DFT results

Calculations on Heusler Co2HfSn (Fm-3m) with r²SCAN yield a d(log moment)/d(log volume) of 1.10 and an inverse volume compressibility of 171 GPa.